Calculations on dangling bond on a silicon atom with two Si and one O nearest neighbors, in the vicinity of the interface of the Si(001)/SiO₂/HfO₂ stack (0.6 Å into the Si from interface 1, the upper (001) face of Si against SiO2, total charge +1, reaction: Si-H → bare Si + H in a nearby bond) with HISS (remark: one path at one site in one model; the products have a lower arrangement; the same calculation in HSE06 missed its lab check) yield an energy of the final state relative to the neutral passivated site alone and a hole at the valence edge of Si of 1.77 eV.
With DFT-r2SCAN, we obtain for a Si dangling bond (backed by three Si, a centre of the Pb family) near the interface of Si4O5N2 on Si(001) (0.9 Å into the Si from interface 1, total charge +1, reaction: Si-H → bare Si + H on a nearby anion) (remark: one path at one site in one model; the same calculation in HSE06 missed its lab check) an energy of the final state relative to the neutral passivated site alone and a hole at the valence edge of Si of 1.53 eV.